Calculated properties

CCSD(T)//ωB97X-D3(BJ) run on electron-attachment-induced fragmentation of vapor-phase CoO(OH)2 into Co(OH)2⁻ and neutral O (remark: not checked against measurements; some of this molecule's thresholds have a large triples correction; spin-contaminated) finished: thermochemical threshold at 0 K = 1.29 eV
ωB97M(2)//PBE0-D3(BJ) run on gas-phase reaction Lu(NMe2)3 → LuH(NMe2)2 + MeN=CH2 (remark: not checked against measurements) finished: enthalpy change of the reaction at 298 K = 183.6 kJ/mol
scalar-relativistic MP2 run on two-atom system of uncharged Ir and Pt in free space, energy: CM frame, scattering: classical, potential: repulsive part, state: lowest found (remark: not checked against measurements; less sure, as one determinant describes the pair poorly; far from CCSD(T), as second order isn't enough) finished: diffusion cross-section Q⁽¹⁾ at E = 100 eV = 5.40 Å², diffusion cross-section Q⁽¹⁾ at E = 300 eV = 3.70 Å²
harmonic transition-state theory on r2SCAN+rVV10//rev-vdW-DF2 run on transfer of CH3 from adsorbed Si(CH3)3(OC(CF3)(CHC(CF3)(O))) to the Ir(111) surface to leave adsorbed Si(CH3)2(OC(CF3)(CHC(CF3)(O))) (remark: the same calculation in rev-vdW-DF2 missed its lab check on barriers) finished: log₁₀ of the forward rate constant kf (s⁻¹) at 200 °C = 2.0, log₁₀ of the forward rate constant kf (s⁻¹) at 300 °C = 3.7, log₁₀ of the forward rate constant kf (s⁻¹) at 400 °C = 4.9, log₁₀(k_−1/s⁻¹), reverse step, per site with θ = 1 for each reacting adsorbate, T = 300 °C = -4.4, reactive sticking coefficient at 300 °C (log10) = 0.0